Simulation summary

| formula | symmetry | theory | result |
|---|---|---|---|
| trigonal PtPdSr₂O₆ | P312, no. 149 | HSE06 | computed bandgap energy 2.88 eV |
| trigonal Pt₉NiMn₂ | P3̄m1, no. 164 | r²SCAN | lowest q = 0 optical phonon frequency ν_opt (minus sign if imaginary) -33.75 cm^-1 |